Computed values

Nb2C [P-3m1, No. 164], shear strain of +2.4% between the [1-100] and [11-20] directions
functional: BLYP
DOS near E_F (about ±0.2 eV): 0.501 states/eV per atom
average electron speed at the Fermi level: 2.819 10⁵ m/s